cubic Mn1 Ru1 V2 (Fm3̄m)
functional: r²SCAN
minimum V–Mn interatomic distance: 2.59 Å
minimum V–Ru interatomic distance: 2.59 Å

Sr5Pd2Ge (I4/mcm)
functional: r²SCAN
NN Pd–Pd separation: 2.74 Å
minimum Sr–Pd interatomic distance: 3.23 Å
minimum Sr–Ge interatomic distance: 3.45 Å

TiFeRhPt (I-4m2)
functional: r²SCAN
minimum Fe–Rh interatomic distance: 2.69 Å
minimum Ti–Pt interatomic distance: 2.69 Å
minimum Ti–Rh interatomic distance: 2.69 Å

Cu3ZnAl2 (P4/mmm)
functional: r²SCAN
minimum Cu–Al interatomic distance: 2.53 Å
minimum Cu–Zn interatomic distance: 2.55 Å